Calculated properties

As8 B5 In3 (space group Pm, monoclinic) was studied in r²SCAN, where its crystallographic density Dx equals 5.402 g/cm3, its mean nearest-neighbour distance equals 2.128 Å, its cell length a equals 8.815 Å, its lattice parameter b equals 3.469 Å, its unit-cell edge length c equals 10.07 Å and its lattice angle β of the conventional cell equals 95.17 °.
cubic ZrC was studied in PBE, where its crystallographic density Dx equals 6.561 g/cm3, its cell length a equals 4.710 Å and its average Zr-site bond length (6 nearest neighbors) equals 2.355 Å. As measured, it has a density of 6.63 g/cm³ (298 K) and a = 4.683 Å (NaCl type, 296 K).
Within LDA, Au2 Ga3 Ir2 Si3 (space group Pm, monoclinic) is found to have a crystallographic density Dx of 11.22 g/cm3, a mean nearest-neighbour distance of 2.481 Å, a cell length a of 5.537 Å, a lattice parameter b of 3.930 Å, a unit-cell edge length c of 7.380 Å and a lattice angle β of the conventional cell of 98.89 °.
Within PBE, InB3Sb4 (space group Pm) is found to have a crystallographic density Dx of 5.940 g/cm3, a mean nearest-neighbour distance of 2.364 Å, a cell length a of 6.550 Å, a lattice parameter b of 3.834 Å, a unit-cell edge length c of 7.062 Å and a lattice angle β of the conventional cell of 90.04 °.
Within PBEsol, AuAg2Bi (space group P-6m2) is found to have a crystallographic density Dx of 12.63 g/cm3, a mean nearest-neighbour distance of 2.874 Å, a cell length a of 3.203 Å, a unit-cell edge length c of 9.199 Å and an average Bi-site bond length (12 nearest neighbors) of 3.158 Å.
As1 B1 (space group P-6m2, hexagonal) was studied in rev-vdW-DF2, where its crystallographic density Dx equals 3.884 g/cm3, its mean nearest-neighbour distance equals 1.956 Å, its cell length a equals 3.388 Å and its average As-site bond length (3 nearest neighbors) equals 1.956 Å. Measurements on As1 B1 (F-43m) find a density of 5.22 g/cm³.
Within LDA, Hf1 P1 (space group P6_3/mmc, hexagonal) is found to have a crystallographic density Dx of 9.886 g/cm3, a mean nearest-neighbour distance of 2.605 Å, a cell length a of 3.580 Å, a unit-cell edge length c of 6.341 Å and an average Hf-site bond length (6 nearest neighbors) of 2.605 Å. When Hf1 P1 (hexagonal, P63/mmc) is measured, the density is 9.78 g/cm³ (theoretical (X-ray) density).
Within PBEsol, Al4 As3 Sb1 (space group P-43m, cubic) (+1.5% biaxial strain in the (001) plane) is found to have a crystallographic density Dx of 3.808 g/cm3, a mean nearest-neighbour distance of 2.511 Å, a smallest first-neighbour distance of arsenic of 2.496 Å, a first-shell As bond distance (max.) of 2.498 Å and a (001) out-of-plane strain of -1.555 %.
Al2 Ca1 O6 Zr1 (space group R32, rhombohedral) was studied in PBEsol, where its crystallographic density Dx equals 4.758 g/cm3, its mean nearest-neighbour distance equals 1.933 Å, its cell length a equals 5.210 Å, its unit-cell edge length c equals 12.53 Å and its average Ca-site bond length (3 nearest neighbors) equals 2.226 Å.
rock-salt NaH (+2.4% uniaxial strain along [001]) was studied in PBEsol, where its crystallographic density Dx equals 1.428 g/cm3, its mean nearest-neighbour distance equals 2.385 Å, its smallest first-neighbour distance of sodium equals 2.385 Å, its first-shell Na bond distance (max.) equals 2.453 Å and its mean transverse normal strain equals -0.469 %. Measurements on unstrained NaH (rock-salt, Fm-3m) find a density of 1.4 g/cm³.
Within PBEsol, Cu1 Na1 O8 Re2 (space group I-4, tetragonal) is found to have a crystallographic density Dx of 5.561 g/cm3, a mean nearest-neighbour distance of 1.800 Å, a cell length a of 6.285 Å, a unit-cell edge length c of 8.874 Å and an average Cu-site bond length (8 nearest neighbors) of 2.900 Å.
Al1 As6 Ga5 (space group Pm, monoclinic) was studied in PBEsol, where its crystallographic density Dx equals 5.019 g/cm3, its mean nearest-neighbour distance equals 2.452 Å, its cell length a equals 6.939 Å, its lattice parameter b equals 4.010 Å, its unit-cell edge length c equals 9.813 Å and its lattice angle β of the conventional cell equals 90.03 °.
H2 Nb1 Se6 Ta1 (space group R3, rhombohedral) was studied in PBE+D3(BJ), where its crystallographic density Dx equals 6.725 g/cm3, its mean nearest-neighbour distance equals 2.078 Å, its cell length a equals 6.040 Å, its unit-cell edge length c equals 17.58 Å and its average distance from the Se site to its first coordination shell equals 1.957 Å.
Within PBEsol, antifluorite Be2Si (+1% biaxial strain in the (001) plane) is found to have a crystallographic density Dx of 2.093 g/cm3, a mean nearest-neighbour distance of 2.282 Å, a smallest first-neighbour distance of silicon of 2.282 Å, a first-shell Si bond distance (max.) of 2.282 Å and a (001) out-of-plane strain of -1.258 %.
N2 Nb1 V1 (space group P3m1, trigonal) (at 10 GPa) was studied in r²SCAN, where its crystallographic density Dx equals 6.507 g/cm3, its mean nearest-neighbour distance equals 1.991 Å and its average V-site bond length (4 nearest neighbors) equals 2.006 Å.
C1 Si1 (space group P3m1, trigonal) was studied in PBEsol, where its crystallographic density Dx equals 3.049 g/cm3, its mean nearest-neighbour distance equals 1.754 Å, its cell length a equals 2.866 Å, its unit-cell edge length c equals 12.28 Å and its average C-site bond length (4 nearest neighbors) equals 1.758 Å. In the lab, C1 Si1 (2H wurtzite, P63mc) shows a density of 3.2 g/cm³ (single crystal, X-ray density, X-ray diffraction).
Within PBEsol, RhO2 (space group P42/mnm) is found to have a crystallographic density Dx of 7.299 g/cm3, a mean nearest-neighbour distance of 1.939 Å, a cell length a of 4.465 Å, a unit-cell edge length c of 3.079 Å and an average Rh-site bond length (6 nearest neighbors) of 1.955 Å. In the lab, it shows a density of 7.2 g/cm³ (tetragonal, 298 K) and a = 4.486, c = 3.088 Å (rutile).
Within r²SCAN, N5 Nb2 Ti3 (space group R-3m, rhombohedral) is found to have a crystallographic density Dx of 6.625 g/cm3, a mean nearest-neighbour distance of 2.143 Å, a cell length a of 3.032 Å, a unit-cell edge length c of 37.74 Å and an average Ti-site bond length (6 nearest neighbors) of 2.125 Å.
Within PBE, Al2 Ga1 Sb4 Tl1 (space group P-4m2, tetragonal) is found to have a crystallographic density Dx of 5.265 g/cm3, a mean nearest-neighbour distance of 2.730 Å, a cell length a of 4.485 Å, a unit-cell edge length c of 12.78 Å and an average Tl-site bond length (4 nearest neighbors) of 2.889 Å.
Ca3 O7 P1 V1 (space group I4mm, tetragonal) was studied in PBE, where its crystallographic density Dx equals 3.831 g/cm3, its mean nearest-neighbour distance equals 1.971 Å, its cell length a equals 3.762 Å, its unit-cell edge length c equals 19.24 Å and its average P-site bond length (6 nearest neighbors) equals 1.817 Å.
Within PBE, Co3 In2 (space group R-3m, rhombohedral) is found to have a crystallographic density Dx of 8.706 g/cm3, a mean nearest-neighbour distance of 2.533 Å, a cell length a of 5.267 Å, a unit-cell edge length c of 19.36 Å and an average Co-site bond length (11 nearest neighbors) of 2.633 Å.
Within rev-vdW-DF2, C4 Ge4 Si7 Ta1 (space group P3m1, trigonal) is found to have a crystallographic density Dx of 4.989 g/cm3, a mean nearest-neighbour distance of 2.128 Å, a cell length a of 3.034 Å, a unit-cell edge length c of 29.90 Å and an average Ta-site bond length (10 nearest neighbors) of 2.904 Å.
Within PBE, HfMoCN (space group P3m1) is found to have a crystallographic density Dx of 11.28 g/cm3, a mean nearest-neighbour distance of 2.202 Å, a cell length a of 3.027 Å, a unit-cell edge length c of 5.573 Å and an average Mo-site bond length (6 nearest neighbors) of 2.184 Å.
Within PBEsol, Co4GeSi (space group Pmn21) is found to have a crystallographic density Dx of 8.754 g/cm3, a mean nearest-neighbour distance of 2.307 Å, a cell length a of 3.709 Å, a lattice parameter b of 4.883 Å, a unit-cell edge length c of 7.048 Å and an average Co-site bond length (13 nearest neighbors) of 2.519 Å.